ordered ZnSe0.5Te0.5 in R3m, rhombohedral by Stillinger-Weber (force field) (remark: without LO-TO splitting) -> highest-frequency Γ mode without LO–TO splitting 314 1/cm